With DFT (r2SCAN), we obtain for NaBaMgGaSe2S2 (P-4) a shear modulus of 18.4 GPa and a Young's modulus of 47.8 GPa.
With DFT (r2SCAN), we obtain for Al8SiSb6Te (F-43m) a net moment of 0.00 μB per atom.